formula & system & theory & remark & log10 of the uptake rate on Ru(0001) over that on SiO2 (150 °C) \\
\hline
bare Ru(0001) as against amorphous SiO$_{2}$ with 4.1 × 10¹⁴ OH/cm² & initial uptake of tricarbonyl(trimethylenemethane)ruthenium after the inhibitor trimethoxy(propyl)silane (100 Pa; a layer with a one-molecule gap in each cell wherever it stays), precursor pressure of 10 Pa & transition-state theory on rev-vdW-DF2//r²SCAN+rVV10 (no better than guessing on published processes) & this method missed its lab check on sticking probabilities; first steps on ideal surfaces, not a film's selectivity; one patch of a glass that a learned potential made; the reference surface relaxed to a lower form; the slab has a lower form; this approach missed its lab check on selectivity; uptake on Ru(0001) may be too high & 8.7 \\